formula & space group & theory & bulk modulus [GPa] \\
\hline
HfVF6 & Fm-3m & r2SCAN & 84 \\
ordered U2Co2Ga0.5Al0.5 & Pmmm & r2SCAN & 117 \\